{"compound": "WSi2", "space_group": "I4/mmm", "system": "stoichiometric crystal", "method": "r²SCAN + transition-state theory with r²SCAN vibrations", "remark": "this method missed its lab check on diffusion in compounds; a lower path may exist; uses lower magnetic states in which it wasn't relaxed; may not be converged with the cell's size", "Arrhenius activation energy at 300 °C of the net-transport (not tracer) diffusivity of W (along c) [eV]": 8.88, "log10 of the net-transport (not tracer) diffusivity of W in cm²/s at 100 °C (along c)": -117.8, "log10 of the net-transport (not tracer) diffusivity of W in cm²/s at 300 °C (along c)": -76.0, "log10 of the net-transport (not tracer) diffusivity of W in cm²/s at 400 °C (along c)": -64.4, "prefactor of the net-transport (not tracer) diffusivity of W (along c) [cm²/s]": 100, "activation volume of the net-transport (not tracer) diffusivity of W (along c) [atomic volumes]": 1.40}